First-principles data

At the DFT-r2SCAN level, a-InGaZnO4:H_i (averaged over O sites with 2 In + 2 Ga neighbours) (remark: a learned potential made the glass; not checked against measurements) shows an energy relative to the average O site, charge +1 of 0.36 eV.